## thortveitite-type Sc2Ge2O7, +1.5% biaxial (100) strain at constant perpendicular cell length
HSE06+BSE results
binding energy Eb of the lowest-energy direct exciton: 0.910 eV
EX (lowest bright state): 5.300 eV
n at 589 nm including e–h interaction: 1.959
expt.: unstrained Sc2Ge2O7 (C2/m): refractive index = 1.847

## RuPbTeO6 (P312)
MACE-MPA-0 (machine-learned potential) results
average volume per atom: 14.9 Å^3/atom